We ran DFT-LDA on trigonal ZrCo2P2 (space group P-3m1) (uniaxial strain ε = +3% along [11-20]) and found that its N(E) within ~0.2 eV of E_F is 0.841 states/eV per atom.